DFT results

compound, system, method, remark, result
Al2SiO5 in non-crystalline form, "reaction Al-O + HCl → Al-Cl + H-O of one molecule with one Al-O bond, at one 1.81 Å bond picked as typical, with the attacked Al bonded to 4 O, and the leaving O to 1 Si and 2 Al at angles of 112° and 122° to the bond, before the molecule comes", r²SCAN+rVV10, a learned potential made the glass, Bader charge on the attacked Al atom 2.50 e; Bader effective charge of the departing O atom -1.68 e
Zr2Al2O7 in non-crystalline form, "reaction Al-O + HCl → Al-Cl + H-O of one molecule with one Al-O bond, one 1.78 Å bond selected for a low-lying TS, attacked Al [4 O], leaving O [1 Al, 2 Zr], angles 93°, 104° to the bond, product", r²SCAN+rVV10, a learned potential made the glass; other bonds change too; the molecule falls apart with no barrier; the attacked bond doesn't fully break, Bader charge on the attacked Al atom 2.49 e; Bader effective charge of the departing O atom -1.46 e; QTAIM charge of the molecule's Cl atom -0.80 e; net Bader charge on the transferring H 0.64 e
LaAlO3 in non-crystalline form, "reaction Al-O + H2 → Al-H + H-O of one molecule with one Al-O bond, product end of the path, representative 1.78 Å Al–O bond, Al with 4 O, departing O with 2 Al and 1 La at 114° and 122° to the bond", r²SCAN+rVV10, a learned potential made the glass; other bonds change too, Bader charge on the attacked Al atom 2.43 e; Bader effective charge of the departing O atom -1.48 e; partial charge (Bader) on the attacking H of the molecule -0.71 e; net Bader charge on the transferring H 0.59 e